First-principles data

According to hybrid DFT (HSE06), an N atom (bonded to 2 Si at 1.69 to 1.70 Å and 1 Ga at 1.92 Å; 1.1 Å into the amorphous Si3N4 from the interface at the metal face (0001) of Al0.25Ga0.75N) in a stack of Si3N4 on polar-face Al0.25Ga0.75N (remark: one small model of the interface) has an IAO-derived net atomic charge q(N) in the ground state of -1.06 e.

According to hybrid DFT (HSE06), an N atom (bonded to 3 Si at 1.67 to 1.74 Å; 4.0 Å into the amorphous Si3N4 from the interface) in a stack of Si3N4/Si(111) interface (remark: one small model of the interface) has an IAO-derived net atomic charge q(N) in the ground state of -1.14 e.